With r²SCAN+rVV10, we obtain for the reaction CH2* → CH* + H* (decomposition of an adsorbed fragment; the group's H moves to a surface Ge atom that is three or more bonds from its site) bridging neighbouring atoms of two dimers in one row (Ge and Ge) on otherwise clean Si(001)-(2×1) surface whose top layer is Ge (2.36 nm² cell) (remark: the surface rearranged as it relaxed) a change in the cell's outward dipole (at the transition state, from the surface before the step) of -0.02 e Å, a Hirshfeld charge of the reacting Ge atom (at the transition state) of 0.03 e, a Hirshfeld charge of the reacting C atom (at the transition state) of -0.26 e and a Hirshfeld charge of the reacting H atom (at the transition state) of -0.03 e.
With r²SCAN+rVV10, we obtain for the etch step *Al + *NH2 + HCl(g) + H2O(g) → *Al-Cl + H2O(g) + NH3(g) (HCl turning NH2 into NH3, with H2O as the proton's relay) on NH₂/H-terminated AlN(10-10) (one NH₂ per surface Al, one H per surface N) (0.93 nm² cell) (remark: the saddle covers only a later part of the step) a change in the cell's outward dipole (at the transition state, from the surface before the step) of -0.23 e Å.
Calculations on the etch step (*N)2(*NH)Si(OH) + H2O(g) → (*N)(*NH)Si(OH)2 + *NH (H2O breaking the Si-N back bond (to *N), with a neighbouring group of the surface as the proton's relay) on β-Si₃N₄(0001) surface with 6.0 OH groups and 6.0 NH groups per nm² (1.50 nm² cell) with r²SCAN+rVV10 (remark: the surface is metastable, as it has a lower form) yield a change in the cell's outward dipole (with the products adsorbed, from the surface before the step) of 0.54 e Å.
With r²SCAN+rVV10, we obtain for the reaction O-H* + Ge(NMe2)4 → O-Ge(NMe2)3* + HNMe2 (first ligand exchange) on hydroxylated α-Al2O3(0001), with 15.3 bridging OH per nm² (1.37 nm² cell) a change in the cell's outward dipole (after the step, with any gaseous product gone, from the surface before the step) of 0.11 e Å.